First-principles data

With r²SCAN, we obtain for the (5,1) 2SSF on (0001) in silicon carbide (P6$_3$mc) (6H polytype, Zhdanov symbol read in the direction of the Si-terminated face) (remark: not checked against measurements) a planar fault energy of 20.2 mJ/m².